Simulation summary

## Th3P4-type Th3As4
r2SCAN+rVV10 results
bulk modulus: 105 GPa

## CaCo2Si3 [I4/mmm]
r²SCAN results
bulk modulus: 125 GPa

## L12 Pt3In [Pm-3m]
r2SCAN+rVV10 results
bulk modulus: 231 GPa

## Th2AlC2 [I4/mmm]
r2SCAN+rVV10 results
bulk modulus: 126 GPa

## Cr2MnFeAl2 [P4mm]
r²SCAN results
bulk modulus: 98 GPa

## FeCo4Ga3 [P4/mmm]
r²SCAN results
bulk modulus: 186 GPa

## L12 Cu3Ag [Pm-3m]
r²SCAN results
bulk modulus: 143 GPa

## Ni3GeS [Pmc21]
r²SCAN results
bulk modulus: 138 GPa